Calculated properties

We ran revPBE on tetragonal Li4AsH in I41/a, tetragonal and found that its cell volume per atom is 15.8 A^3/atom.
We ran CHGNet 0.3.0 (machine-learned potential) on trigonal Mn6O in P-31m, trigonal (+1.5% uniaxial deformation along [0001]) (remark: doubtful: it relaxed to a cell whose proportions differ from the given one's by over 8%) and found that its cell volume per atom is 10.3 A^3/atom.